Simulation summary

At the LDA level, trigonal Ga4N3As [P3m1] shows a lattice constant a of 3.310 Å and a lattice constant c of 11.29 Å.

According to r2SCAN, an As atom occupying a Si lattice site (next to 2 Mo, 5 Si and 3 W) in monoclinic W2MoSi6 [C2/m] (1 of 30 replaced) has a lattice constant a of 8.450 Å, a lattice constant b of 3.215 Å, a lattice constant c of 9.650 Å, a mean distance from the doped site to its 10 nearest neighbours of 2.648 Å and a change in volume per atom of 0.505 %.

According to r2SCAN, a neutral Si vacancy (site 2 of 2) in monoclinic Nb2Si3C5 [Cm] (30 atoms/cell) has a density of states within about 0.4 eV of the Fermi level of 0.302 states/eV per atom.

At the PET-MAD-S 1.6 (machine-learned potential) level, a monoclinic ordered Sn0.25Si0.25Ge0.5(100) slab [C2/m] (6.8 Å thick hydrogen-passivated film) shows a surface energy relative to the bulk and H2 molecules of 0.322 J/m².